Simulation summary

[DFT-r2SCAN] strontium metavanadate (C2/m, No. 12): me*[010] = 1.5 m_0, electron m* at 5° relative to [101] = 3.2 m_0, electron m* at 19° relative to [10−1] = 39 m_0
[DFT-r2SCAN] NaCl3 (Pnma): a-axis electron effective mass = 2.7 m_0, me* along c = 3.2 m_0, me*[010] = 10 m_0
[r2SCAN+rVV10] GaPSe2S2 (P1, No. 1): effective electron mass at 16° to the ab-plane normal = 0.56 m_0, me* at 9° from a = 1.0 m_0, electron effective mass at 16° from the b axis = 1.1 m_0
[DFT-r2SCAN] Ca6Au2N3Cl (P-3m1, No. 164): in-plane electron effective mass m*ab = 0.16 m_0, me* along c = 11 m_0
[DFT-r2SCAN] CsLu2CuS4 (Cmcm, No. 63): a-axis electron effective mass = 0.28 m_0, me*[010] = 1.1 m_0, me* along c = 1.8 m_0
[DFT-r2SCAN] Ca2CuTeO6 (P2_1/c, No. 14): effective mass of electrons at an angle of 18° to the crystallographic c axis = 3.4 m_0, me*[010] = 11 m_0, conduction-band effective mass 18° off the bc-plane normal = 14 m_0
[r2SCAN+U] MgFe(SeO4)2 (I-4m2): in-plane electron effective mass m*ab = 0.52 m_0, me* along c = 0.35 m_0
[DFT-r2SCAN] NiRhSe6 (P-1): effective mass of electrons at an angle of 11° to the crystallographic c axis = 1.2 m_0, electron effective mass at 21° from the b axis = 2.5 m_0, conduction-band effective mass 21° off the bc-plane normal = 3.5 m_0
[r2SCAN+rVV10] Ba2ZnHfSe5 (Cmc2_1, No. 36): a-axis electron effective mass = 0.21 m_0, me* along c = 0.93 m_0, me*[010] = 3.4 m_0
[DFT-r2SCAN] Gd2SnS5 (Pbam, No. 55): me* along c = 0.20 m_0, me*[010] = 0.22 m_0, a-axis electron effective mass = 0.46 m_0
[r2SCAN+U] FeAm2SbO7 (Imma, No. 74): me*[010] = 3.8 m_0, a-axis electron effective mass = 5.5 m_0, me* along c = 6.3 m_0
[DFT-r2SCAN] YTiO3Br (C2/m, No. 12): me*[010] = 2.5 m_0, me* at 3° from a = 30 m_0
[r2SCAN+rVV10] C30H22N2 (P-1, No. 2): effective mass of electrons at an angle of 14° to the crystallographic c axis = 2.5 m_0, me* at 26° from a = 16 m_0, electron effective mass m* along a direction tilted 20° from the reciprocal axis b* = 28 m_0
[DFT-r2SCAN] bismuth indate (R3c, No. 161): in-plane electron effective mass m*ab = 1.4 m_0, me* along c = 0.80 m_0
[r2SCAN+rVV10] InGeS3 (P-31m, No. 162): in-plane electron effective mass m*ab = 0.19 m_0, me* along c = 0.27 m_0
[r2SCAN+U+rVV10] Tl2TiCl5 (Pmmm): a-axis electron effective mass = 4.6 m_0, me* along c = 28 m_0, me*[010] = 37 m_0